Simulation summary

When Ni15In4Si (No. 123) is calculated with r2SCAN, the 3d-projected electron count per Ni site in the occupied bands is 8.9, the barycentre of the filled part of the Ni 3d band referenced to the Fermi energy is -1.82 eV, the 5s-projected electron count per In site in the occupied bands is 1.3, the barycentre of the filled part of the In 5s band referenced to the Fermi energy is -6.69 eV, the 5p-projected electron count per In site in the occupied bands is 2.5 and the barycentre of the filled part of the In 5p band referenced to the Fermi energy is -4.07 eV.
We ran r2SCAN on La2WC2 (No. 136) and found that its absorptive part of the interband relative permittivity at 0.5 eV is 21, its absorptive part of the interband relative permittivity at 0.75 eV is 36, its absorptive part of the interband relative permittivity at 1 eV is 38, its absorptive part of the interband relative permittivity at 1.25 eV is 26, its absorptive part of the interband relative permittivity at 1.5 eV is 22 and its absorptive part of the interband relative permittivity at 2 eV is 19.
We ran r2SCAN+rVV10 on NaAg5Br8 (No. 82) and found that its real part of the dielectric constant at a wavelength of 633 nm is 1.9 and its imaginary part of the dielectric function at 633 nm is 0.69.
When Ra2PmPtO6 (No. 225) is calculated with r2SCAN, the ΔH_f is -2.38 eV/atom.
When YPdSn (No. 189) is calculated with r2SCAN, the ⟨V_Bader⟩(Y) is 15.8 Å3, the ⟨V_Bader⟩(Pd) is 24.4 Å3 and the ⟨V_Bader⟩(Sn) is 25.0 Å3.
We ran HSE06 on NiTi2Te4 (No. 12) and found that its maximum absolute local magnetic moment on Ni (atomic-sphere integration) is 1.28 μB and its maximum absolute local magnetic moment on Ti (atomic-sphere integration) is 0.75 μB.
When PaOS (No. 129) is calculated with r2SCAN, the electron density-of-states effective mass is 11 m₀, the N_c at 300 K is 9.2e+20 per cm³, the splitting between the lowest CB and the next like-spin CB is 0.00 eV, the hole effective mass m_h* is 4.1 m₀, the hole DOS effective mass is 9.8 m₀ and the hole effective density of states (Nv) at 300 K is 7.7e+20 per cm³.
We ran r2SCAN on Ti3NbIn2 (No. 123) and found that its volume-specific absorption cross-section σ_abs/V of a small sphere in H₂O (400–700 nm) is 13 μm²/μm³ and its volume-specific absorption cross-section σ_abs/V of a small sphere in H₂O (700–1350 nm) is 4.4 μm²/μm³.
We ran r2SCAN+U+rVV10 on Cs3MnCl7 (P4/mbm) and found that its average electron effective mass is 7.30 m₀.
We ran r2SCAN on Zr2Pd8Si (Immm) and found that its 4d-projected electron count per Zr site in the occupied bands is 2.8, its barycentre of the filled part of the Zr 4d band referenced to the Fermi energy is -2.96 eV, its 4d-projected electron count per Pd site in the occupied bands is 9.3, its barycentre of the filled part of the Pd 4d band referenced to the Fermi energy is -3.34 eV, its 3p-projected electron count per Si site in the occupied bands is 2.8 and its barycentre of the filled part of the Si 3p band referenced to the Fermi energy is -4.16 eV.
We ran HSE06 on C3H7CdCl2NO2 (No. 33) and found that its calculated smallest direct band-gap energy E_g,dir is 5.80 eV and its calculated band gap with SOC is 5.80 eV.
When La3YAl8 (R3m) is calculated with r2SCAN, the spectral extent of optical hyperbolicity is 0.00 eV and the interband ε_2 averaged over 800–2500 nm is 50.
When Mg4Pt2AlSi (P-6m2) is calculated with r2SCAN, the plasma energy is 4.87 eV, the √⟨v_F²⟩ is 10.0 ×10⁵ m/s, the resistivity–mean free path product (ρλ) is 21.5 ×10⁻¹⁶ Ω m², the smallest intraband plasma frequency is 1.26 eV, the Drude plasma energy (maximum over directions) is 5.90 eV and the ρλ along the most favorable axis is 14.8 ×10⁻¹⁶ Ω m².
We ran r2SCAN+rVV10 on TbNpPo4 (No. 44) and found that its Tb 5d partial density of states at the Fermi level per eV per Tb atom is 0.15, its Np 6d partial density of states at the Fermi level per eV per Np atom is 0.19, its Np 5f partial density of states at the Fermi level per eV per Np atom is 0.49 and its Po 6p partial density of states at the Fermi level per eV per Po atom is 0.33.
We ran HSE06 on C10H12N2OS2 (P-1) and found that its calculated bandgap energy is 3.10 eV.
We ran r2SCAN on CaPdAuBi (No. 216) and found that its volume-specific absorption cross-section σ_abs/V of a small sphere in H₂O (400–700 nm) is 22 μm²/μm³ and its volume-specific absorption cross-section σ_abs/V of a small sphere in H₂O (700–1350 nm) is 3.5 μm²/μm³.
We ran r2SCAN+rVV10 on C14H4N4F6 (No. 2) and found that its elastic stiffness constant C11 is 17.6 GPa, its elastic stiffness constant C12 is 6.1 GPa, its elastic stiffness constant C13 is 13.5 GPa, its elastic stiffness constant C22 is 43.3 GPa, its elastic stiffness constant C23 is 5.2 GPa and its elastic stiffness constant C33 is 19.2 GPa.
When Ruddlesden-Popper Ba2RuO4 is calculated with r2SCAN, the DOS at E_F is 0.29 per eV per atom.
When Rh3Se2 (No. 15) is calculated with r2SCAN, the interband ε_2 averaged over 800–2500 nm is 40.
We ran HSE06 on C14H16N2O5S (P-1) and found that its calculated smallest direct band-gap energy E_g,dir is 4.01 eV and its calculated band gap with SOC is 3.94 eV.
When Mo5NiIr4 (No. 123) is calculated with r2SCAN, the ΔH_f is -0.22 eV/atom.
We ran r2SCAN on In3AsO7 (No. 20) and found that its E(VB) − E(VB−1) is 0.16 eV.
We ran r2SCAN+U on molybdenum(IV) oxide (No. 225) and found that its bulk modulus is 289 GPa.
When PSe (No. 14) is calculated with r2SCAN+rVV10, the elastic stiffness constant C46 is 0.5 GPa.
When MgTaB4 (P6/mmm) is calculated with r2SCAN, the colour parameter L* is 75, the CIELAB red-green coordinate a* is 1, the b* is 9 and the CIELAB chroma is 9.
When K2DyHoO4 (No. 10) is calculated with r2SCAN, the ΔH_f is -3.05 eV/atom.
When IrAu8 (No. 139) is calculated with r2SCAN, the Ir 5d partial density of states at the Fermi level per eV per Ir atom is 1.74 and the Au 5d partial density of states at the Fermi level per eV per Au atom is 0.18.
When Sr2CaAg9 (No. 166) is calculated with r2SCAN, the visible light transmittance of a 10 nm film is 50 %, the spectral extent of optical hyperbolicity is 0.00 eV and the interband ε_2 averaged over 800–2500 nm is 44.
We ran HSE06 on K2FeF6 (C2/m) and found that its maximum absolute local magnetic moment on Fe (atomic-sphere integration) is 3.27 μB and its maximum absolute local magnetic moment on F (atomic-sphere integration) is 0.14 μB.
We ran r2SCAN+rVV10 shifted to the HSE06 gap on KH2ICl8 (P-1) and found that its E_onset (direct absorption, α = 1/μm) is 2.79 eV, its calculated optical absorption onset relative to E_g is 0.04 eV, its E_onset (direct absorption, α = 10/μm) is 2.81 eV, its α at 589 nm (direct transitions only) is 0.00 per μm and its ideal PCE at 0.5 μm absorber thickness (direct transitions only) is 7.2 %.
We ran r2SCAN on Zr2Cu2Zn15 (No. 166) and found that its unsigned quadrupole coupling constant (QCC) of Cu is 12.0 MHz and its highest pure quadrupole resonance frequency of copper is 5.99 MHz.
When Ba2LaGaSe5 (No. 36) is calculated with r2SCAN+rVV10, the b-axis hole mass m_h,b is 0.36 m₀, the m_h* along a is 2.5 m₀ and the hole effective mass along the c axis is 3.4 m₀.